Calculated properties

rhombohedral PbSrZr$_2$O$_6$ (R3m, no. 160) by SevenNet-0 (machine-learned potential) -> volume 15.1 Å³/atom
FeNiCdZn (Pmm2), +1.2% biaxial strain in the (001) plane by PBE -> magnetic moment 0.75 μB/atom
CoPt2NiAl4 (Amm2), +1.5% biaxial strain in the (001) plane by BLYP -> density of states within about 0.2 eV of the Fermi level 0.491 states/eV per atom
TaNb2MoCo8 (P3m1) by SevenNet-0 (machine-learned potential) -> elastic constant C44 38.33 GPa
WNbSTe$_3$, isolated sheet by r2SCAN (remark: doubtful) -> work function 4.87 eV
MoZrN2 (Pnnm) by PET-MAD-S 1.6 (machine-learned potential) -> volume 11.2 Å³/atom
monoclinic MnZnTe$_3$O$_8$ (C2, no. 5) by PBE+U -> magnetic moment 0.00 μB/atom
tetragonal Cu$_2$GaVSe$_4$ (I-4, no. 82) by PET-OMat-S (machine-learned potential) (remark: without LO-TO splitting) -> highest zone-center phonon 278 cm-1
HfSi5C3Ge3 (Pm) by LDA (remark: doubtful: it includes the strain energy of another functional's geometry) -> formation energy 0.22 eV/atom
orthorhombic InVO$_3$ (Pnma, no. 62) by PET-OMat-S (machine-learned potential) -> bulk modulus 175 GPa
hexagonal TaNbCo$_3$Ga (P-6m2, no. 187), -2.4% [0001] uniaxial strain by r2SCAN -> density of states within about 0.4 eV of the Fermi level 1.145 states/eV per atom
GeBi2Te4, sheet by r2SCAN (remark: doubtful: it includes the strain energy of another functional's geometry) -> formation energy -0.15 eV/atom
rhombohedral PtNi$_3$Zn$_4$ (R3, no. 146) by PET-OMat-S (machine-learned potential) -> volume 13.2 Å³/atom
monoclinic Rb$_3$TaNb$_2$O$_9$ (Cm, no. 8) by SevenNet-0 (machine-learned potential) (remark: without LO-TO splitting) -> highest zone-center phonon 833 cm-1
hexagonal WS$_2$ (P6$_3$/mmc, no. 194), -0.75% [1-100] uniaxial strain by LDA (remark: doubtful) -> electron effective mass 0.48 m_e
BiSbSe$_2$Te, isolated sheet by PBE -> ionization potential 5.65 eV